{"formula": "thermal ALD of Ru on Ru(10-11) using RuO4 and CH3OH", "case": "doses: 10 Pa for 2 s then 100 Pa for 10 s, with 5 s purges", "xc": "a mean-field microkinetic model on RPBE//rev-vdW-DF2 (worse than guessing on published processes)", "remark": "this model missed its lab check; etching; that may be false, as this functional puts deposition too far uphill; etching may be this functional's error", "net growth per cycle of ruthenium at a deposition temperature of 300 °C [atoms/nm²]": -0.24, "net growth per cycle of ruthenium at a deposition temperature of 400 °C [atoms/nm²]": -47}